Computed values

formula; system; method; remark; ¹⁷O quadrupolar coupling constant C_Q [MHz]
a-InGaZnO4 cooled at a rate of 3 × 10¹² K/s; O atom (bonded to 1 In, 1 Ga and 2 Zn at 1.92 to 2.31 Å), sample 2, generated by quenching, no defect introduced; LAK on r2SCAN geometries; "such values missed their lab check; a learned potential made the glass"; 1.66